DFT results

Hf7NbSi8 (Pmmm, no. 47); GGA-PBEsol; enthalpy of formation -0.52 eV atom⁻¹
ordered Ta1.5Nb0.5S5 (Cm, no. 8); SCAN (remark: doubtful: it includes the strain energy of another functional's geometry); enthalpy of formation -0.70 eV atom⁻¹
NbZrSi2 (Pmc2_1, no. 26); GGA-PBE; enthalpy of formation -0.74 eV atom⁻¹
InGaSeTe (R3m); PBE+D4; enthalpy of formation -0.37 eV atom⁻¹
W3Mo5 (Cmm2); PET-OMat-S (machine-learned potential); enthalpy of formation 0.00 eV atom⁻¹
rock-salt SiC (Fm-3m); GGA-PBE; enthalpy of formation 0.47 eV atom⁻¹ [observed: SiC (phase not stated): formation enthalpy = -65.3 kJ/mol, or -0.338 eV/atom (298 K, marked uncertain)]
Hf3Si3N8 (P-6); GGA-PBE; enthalpy of formation -1.29 eV atom⁻¹
NbWSe4 (P-6m2); optB88-vdW; enthalpy of formation -0.69 eV atom⁻¹
Na2SnCAsO7 (P21/m); MACE-MPA-0 (machine-learned potential); enthalpy of formation -1.68 eV atom⁻¹
KLiNb2O6 (R3); r²SCAN (remark: doubtful: it includes the strain energy of another functional's geometry); enthalpy of formation -2.78 eV atom⁻¹
TaTi (Cmmm, no. 65); GGA-PBEsol; enthalpy of formation 0.06 eV atom⁻¹
HfZrSr2O6 (Fm-3m, no. 225); GGA-PBEsol; enthalpy of formation -3.42 eV atom⁻¹